Simulation summary

| Formula | Functional | Remark | Result |
|---|---|---|---|
| gas-phase dissociative electron attachment e⁻ + TiMeF → TiF⁻ + CH3 | PBE0-D3(BJ)//ωB97X-D3(BJ) | not checked against measurements | thermochemical threshold at 0 K 1.86 eV |
| isolated Ir adatom on W(100) | r2SCAN+rVV10 | the slab's magnetism may be an artefact | shortest adatom–W bond length at the global-minimum site 2.58 Å; elevation above the unadsorbed surface's outermost atom at the energetically lowest site 1.14 Å; net Bader charge at the lowest-energy adsorption site -1.23 e; magnitude of the Hirshfeld atomic spin population N↑ − N↓ of the adatom at the minimum-energy site 0.00 Bohr magnetons |